Calculated properties

We ran PET-MAD-S 1.6 (machine-learned potential) on the (100) surface plane of Ge$_3$Si$_2$C in Imm2 (5.4 Å thick layer) and found that its surface energy is 1.1 J/m².